DFT results

[TASK on r2SCAN geometries] V-doped ZnO (P63mc, 2.78% of Zn sites substituted, 1.2×10²¹ cm⁻³), neutral dopants arranged periodically, fixed undoped r2SCAN cell, without spin-orbit interaction (remark: not checked against measurements): proportion of the CBM wavefunction residing on V = 0.8 %, energy of the minority-spin conduction band edge relative to the majority-spin edge = 0.036 eV